{"formula": "reaction Rh(hfac)(CO)2* → Rh(hfac)(CO)* + CO* on Rh(111) precovered with 2.5 CH3 per nm²", "case": "1.57 nm² cell, hfac: hexafluoroacetylacetonate", "xc": "harmonic transition-state theory on optB88-vdW//rev-vdW-DF2", "remark": "the same calculation in rev-vdW-DF2 missed its lab check on clean surfaces' barriers; the search may have missed a lower arrangement of the layer; may be too fast, as any rise to the separated fragments isn't counted", "log10 of the forward rate constant in s⁻¹ (200 °C)": 11.1, "log10 of the forward rate constant in s⁻¹ (300 °C)": 11.5, "log10 of the forward rate constant in s⁻¹ (400 °C)": 11.8, "log10 of the reaction probability per collision from the gas (300 °C, if the layer doesn't block it)": 0.0}
{"formula": "reaction Ir(MeCp)(chd)* → Ir(cyclo[CH2CHCHCHCHCH])(MeCp)* + H* on Ir(111) precovered with 5.6 CO per nm²", "case": "1.61 nm² cell, chd: 1,3-cyclohexadiene", "xc": "harmonic transition-state theory on r2SCAN+rVV10//rev-vdW-DF2", "remark": "the same calculation in rev-vdW-DF2 missed its lab check on clean surfaces' barriers; includes a transfer of charge that depends on the cell, and is probably overstated; may be too fast, as any rise to the separated fragments isn't counted", "log10 of the forward rate constant in s⁻¹ (200 °C)": 12.7, "log10 of the forward rate constant in s⁻¹ (300 °C)": 12.6, "log10 of the forward rate constant in s⁻¹ (400 °C)": 12.6}
{"formula": "reaction MoH2Cp2* + O* → MoH2(Cp)* + cyclo[CH(O)CHCHCHCH]* on Mo(321) precovered with 10.8 O per nm²", "case": "1.67 nm² cell", "xc": "harmonic transition-state theory on r2SCAN+rVV10//rev-vdW-DF2", "remark": "the same calculation in rev-vdW-DF2 missed its lab check on clean surfaces' barriers; an adsorbate's ring lies on the surface, and has nearly left its metal; an adsorbed state may be short-lived; it may split as it lands; the barrier may be far too high, as the path may not begin at the reactant's lowest pose; the layer rearranges into a higher form than its reference, and a lower one may exist; the barrier may be too low, as DFT didn't follow the whole path; DFT didn't follow the whole path; may be too fast, as any rise to the separated fragments isn't counted", "log10 of the forward rate constant in s⁻¹ (200 °C, per site at unit coverages)": -20.6, "log10 of the forward rate constant in s⁻¹ (300 °C, per site at unit coverages)": -14.8, "log10 of the forward rate constant in s⁻¹ (400 °C, per site at unit coverages)": -10.8}
{"formula": "metal–ligand bond cleavage on Ru(10-15) (Ru(cyclo[CCHCHCHCHCH])(chd)* → Ru(chd)* + cyclo[CCHCHCHCHCH]*)", "case": "chd: 1,3-cyclohexadiene", "xc": "harmonic transition-state theory on RPBE//rev-vdW-DF2", "remark": "an adsorbate's ring lies on the surface, and has nearly left its metal", "log10 of the forward rate constant in s⁻¹ (200 °C)": 1.2, "log10 of the forward rate constant in s⁻¹ (300 °C)": 3.3, "log10 of the forward rate constant in s⁻¹ (400 °C)": 4.7}